Simulation summary

Calculations on K3(CO3)F (R-3c) with r2SCAN yield a ρ of 2.55 g/cm^3, a decomposition energy ΔEd (compound minus competing phases) of 3 meV per atom and a cohesive energy Ec of 4.61 eV per atom. With r2SCAN, we obtain for the Ba-Ca-Ga compound Ba2CaGa (Cmcm) a ρ of 3.45 g/cm^3 and a cohesive energy Ec of 2.48 eV per atom. Calculations on the cadmium zinc oxide Cd2ZnO3 (Cmc21) with r2SCAN yield a ρ of 6.42 g/cm^3, a decomposition energy ΔEd (compound minus competing phases) of 52 meV per atom and a cohesive energy Ec of 3.35 eV per atom. With r2SCAN, we obtain for Cs2TlI3 (P-3m1) a ρ of 5.20 g/cm^3 and a cohesive energy Ec of 2.61 eV per atom. With r2SCAN+rVV10, we obtain for HgCd3S4 (C2/m) a ρ of 5.86 g/cm^3 and a cohesive energy Ec of 2.66 eV per atom. Calculations on the strontium osmium silicide SrOsSi3 (I4mm) with r2SCAN yield a ρ of 6.54 g/cm^3, a cohesive energy Ec of 5.15 eV per atom and a DOS(EF) of 0.369 per eV per atom. With r2SCAN, we obtain for SrIBrF (C2/m) a ρ of 4.51 g/cm^3 and a cohesive energy Ec of 3.81 eV per atom. Calculations on CuCdAsSe4 (I-4) with r2SCAN+rVV10 yield a ρ of 5.54 g/cm^3, a decomposition energy ΔEd (compound minus competing phases) of 66 meV per atom and a cohesive energy Ec of 3.01 eV per atom.